Simulation summary

When a tungsten atom occupying a tantalum lattice site (W_Ta) in orthorhombic O4 Sb1 Ta1 [Pnna, orthorhombic] (1/8 substitution) is calculated with hybrid DFT (HSE06) (remark: doubtful: it includes the strain energy of another functional's geometry), the substitution energy is 3.70 eV. We ran rVV10 on monoclinic Ge1 Pd1 S2 Se1 [C2/m, monoclinic] and found that its calculated widest gap near the Fermi level is 0.887 eV and its calculated gap between filled and empty levels is 0.887 eV. When a boron atom occupying an aluminum lattice site (B_Al) in rock-salt AlN (1/16 substitution) is calculated with DSH, the calculated widest gap near the Fermi level is 5.110 eV and the calculated gap between filled and empty levels is 5.110 eV. Experimentally, undoped AlN (adamantine, P63mc) has a band gap of 6.2 eV (300 K). When a scandium atom occupying an yttrium lattice site (Sc_Y) in CaCu5-type YFe5 (1/6 substitution) is calculated with r2SCAN+rVV10, the density of states within about 0.4 eV of the Fermi level is 0.738 states/eV per atom, the spin polarisation near the Fermi level is -59.99 %, the net spin moment of the cell is 72.63 μB and the largest spin moment on one atom is 2.842 μB. When tetragonal Cu1 In1 Sn1(100) surface [P4/nmm, tetragonal] (9.0 Å thick film) is calculated with N12, the calculated band gap is 0.00 eV. When orthorhombic Mo1 Nb1 Se4 [Pmma, orthorhombic] is calculated with PET-OMat-S (machine-learned potential) (remark: doubtful: it includes the strain energy of another functional's geometry), the energy of formation is -0.75 eV/atom. When tetragonal Ag1 Au2 Zn1(110) surface [P4/mmm, tetragonal] (4.2 Å thick film) is calculated with r2SCAN+SOC (remark: doubtful), the density of states within about 0.2 eV of the Fermi level is 0.245 states/eV per atom. When Cd substituting for Ga (site 4 of 5) in InGa5P4As2 [Cm] (1 in 15) is calculated with DFT-PBEsol, the substitution energy is 1.20 eV. When a neutral Pd vacancy in Sr3PdGa3 [P-1] (28-atom cell, from the pure elements) is calculated with DFT (r2SCAN), the defect formation energy is 2.06 eV. When tetragonal Ge2 Se5 Sn6 Te3 [I4/mmm, tetragonal] is calculated with DFT (r2SCAN) (remark: doubtful: the cell and its end members may not have kept one structure), the energy of mixing from Sn3GeTe4 and Sn3GeSe4 in the P4/mmm structure is 12.65 meV/atom. We ran hybrid DFT (HSE06) on a magnesium atom occupying a scandium lattice site (Mg_Sc) (3-fold site) in orthorhombic P1 Sc3 [Pnma, orthorhombic] (1/24 substitution) and found that its substitution energy is 0.81 eV. When a neutral vacancy on the platinum sublattice (V_Pt) in monoclinic Pt1 Se1 Te1 [P2_1/m, monoclinic] (24-site supercell) is calculated with DFT (r2SCAN), the density of states within about 0.4 eV of the Fermi level is 0.325 states/eV per atom. We ran hybrid DFT (HSE06) on hexagonal As1 Be1 Li1(11-20) surface [P6_3mc, hexagonal] (5.8 Å thick film) and found that its calculated smallest direct gap is 1.568 eV. When a zirconium atom occupying a bismuth lattice site (Zr_Bi) in monoclinic Ba2 Bi1 Nb1 O6 [C2/c, monoclinic] (1/4 substitution) is calculated with DFT-PBEsol, the substitution energy is -5.36 eV. When monoclinic Bi2 Li2 S1 Se1 [Pm, monoclinic] is calculated with DFT (r2SCAN), the energy of mixing from LiBiS and LiBiSe in the P21/m structure is 1.909 meV/atom. We ran WC on tetragonal Nb1 Pd12 Ta1 Zn2 [I4/mmm, tetragonal] and found that its density of states within about 0.4 eV of the Fermi level is 0.502 states/eV per atom.